Mo(100) + 5.1 F/nm² (adsorbed on the bare surface), cell area 0.79 nm² by r2SCAN+rVV10 (remark: from a provisional projection; r2SCAN+rVV10's magnetism here may be an artefact) -> mean ICOHP in the starting surface of the molybdenum–molybdenum back bonds that remain intact, surface Mo subsequently bonded to 1 added F -2.18 eV, post-modification mean ICOHP of surviving Mo-Mo back bonds at surface Mo bonded to 1 added F -1.86 eV